{"formula": "breaking of the Ge-Si bond in a cluster model of SiGe, Ge(OH)3-SiH3, on reaction with HF2⁻ in the aqueous phase", "case": "extra explicit waters: 3, etchant: 1 M, mechanism: associative", "xc": "r2SCAN-D4/SMD//B3LYP-D4", "remark": "this method missed its lab check", "relative Gibbs energy of the post-reaction complex (25 °C, separated reactants as zero) [kJ/mol]": -7.1}
{"formula": "Si-O scission by HF with HCl (aqueous, SiO2 modeled as the cluster Si(OSiH3)(OH)2-OSiH3)", "case": "3 additional explicit water molecules, 1 M preassociated etchant, associative pathway", "xc": "r2SCAN-D4/SMD//B3LYP-D4", "remark": "this method missed its lab check", "relative Gibbs energy of the post-reaction complex (25 °C, separated reactants as zero) [kJ/mol]": 6.6}
{"formula": "breaking of the Ge-O bond in a cluster model of GeO2, GeCl(OH)2-OGeH3, on reaction with HF in the aqueous phase", "case": "extra explicit waters: 3, etchant: 1 M, mechanism: associative", "xc": "PBE0-D3(BJ)/SMD//B3LYP-D4", "remark": "this method missed its lab check", "relative Gibbs energy of the post-reaction complex (25 °C, separated reactants as zero) [kJ/mol]": 12.0}
{"formula": "F⁻-induced Si–Ge bond scission in the SiGe model cluster SiH(GeH3)(OH)-GeH3 in water", "case": "extra explicit waters: 3, etchant: 1 M, mechanism: associative", "xc": "ωB97M-V/C-PCM//B3LYP-D4", "remark": "this method missed its lab check", "relative Gibbs energy of the post-reaction complex (25 °C, separated reactants as zero) [kJ/mol]": -52.0}
{"formula": "hydrolytic Si–N scission mediated by aqueous H2SO4 in a Si(OH)3-NH2 cluster representing silicon nitride", "case": "3 additional explicit water molecules, 1 M preassociated etchant, associative pathway", "xc": "LC-ωPBE-D3(BJ)/SMD//B3LYP-D4", "remark": "this method missed its lab check", "relative Gibbs energy of the post-reaction complex (25 °C, separated reactants as zero) [kJ/mol]": -78.9}
{"formula": "breaking of the Sc-O bond in a cluster model of Sc2O3, Sc(OH)2(H2O)-OSc(OH)2(H2O), on reaction with HF in the aqueous phase", "case": "3 additional explicit waters, etchant concentration 1 mol/L, via initial coordination of the entering group to the metal", "xc": "PBE0-D3(BJ)/SMD//B3LYP-D4", "remark": "this method missed its lab check; includes the metal's uptake of water; the metal may hold too few waters; forms with a further bridge, which can be much lower, were left out", "relative Gibbs energy of the post-reaction complex (25 °C, separated reactants as zero) [kJ/mol]": -76.6}
{"formula": "the aqueous cleavage of the Si-Si bond of SiH(SiH3)(OH)-SiH3 (a cluster model of silicon) by OH⁻", "case": "3 further explicit waters, etchant at 1 mol/L, associative path", "xc": "ωB97M-V/C-PCM//B3LYP-D4", "remark": "this method missed its lab check", "relative Gibbs energy of the post-reaction complex (25 °C, separated reactants as zero) [kJ/mol]": -104.9}
{"formula": "SiGe etching by aqueous HF2⁻ plus NH4⁺ (cluster Si(GeH3)(OH)2-GeH3, Si-Ge bond broken)", "case": "3 additional explicit water molecules, 1 M preassociated etchant, associative pathway", "xc": "LC-ωPBE-D3(BJ)/SMD//B3LYP-D4", "remark": "this method missed its lab check", "relative Gibbs energy of the post-reaction complex (25 °C, separated reactants as zero) [kJ/mol]": -79.9}